First-principles data

- Pb₂SnSiP₄ [I4̄, tetragonal]: SCAN+rVV10 mean atomic volume 25 Å3/atom